Simulation summary

4H-SiC (P63mc), Al on Si's site next to C on Si's site, 4H polytype, charge 0, spin 1/2, on the quasi-cubic site of Si and the quasi-cubic site of Si, about C1 symmetry, nucleus: C with 4 C at 1.59 to 1.68 Å, part of the defect, 1.59 Å from the atom with the most spin
functional: DD-PBE0 on HSE06 geometries
isotropic ¹³C hyperfine coupling constant: -14.7 MHz
anisotropic ¹³C HFC A_aniso (A∥ = A_iso + 2A_aniso): 1.17 MHz
spin density integrated over the atom's Voronoi cell: 0.000 electrons

cubic C (Fd-3m), Mg-vacancy complex, charge -1, spin 3/2, about C2h symmetry, nucleus: C with 4 C at 1.53 to 1.55 Å, 2.41 Å from the atom with the most spin, mean of 4 alike, the higher in isotropic coupling's size of 2 such
functional: PBEsol on HSE06 geometries
remark: the ground state is unsure; not a gapped ground state in this method
isotropic ¹³C hyperfine coupling constant: 6.52 MHz
anisotropic ¹³C HFC A_aniso (A∥ = A_iso + 2A_aniso): 1.17 MHz
spin density integrated over the atom's Voronoi cell: 0.026 electrons